zinc-blende GaAs, As-site vacancy adjacent to Si replacing Ga (VAs–SiGa), charge +1, spin 1/2, about Cs symmetry, nucleus: As with 1 Si at 2.39 Å and 3 Ga at 2.49 Å, 2.39 Å from the atom with the most spin
functional: r2SCAN on HSE06 geometries
remark: this charge is never the stable one
quadrupole coupling constant e²qQ/h of ⁷⁵As: 58.8 MHz
Voronoi atomic spin population ρ: 0.042 electrons